{"compound": "amorphous InGaZnO4 (cooled at 3 K/ps)", "system": "Zn atom (bonded to 4 O; 2.54 Å from the defect) at interstitial H (charge +1; as a hydroxyl; nearest metals Zn at 2.5 Å, In at 2.6 Å, Ga at 2.9 Å, Zn at 2.9 Å and Zn at 3.1 Å)", "method": "HSE06 on r2SCAN geometries", "remark": "such values missed their lab check; a learned potential made the glass; includes a lasting rearrangement of the glass", "electric quadrupole interaction constant C_Q(⁶⁷Zn) [MHz]": 27.6}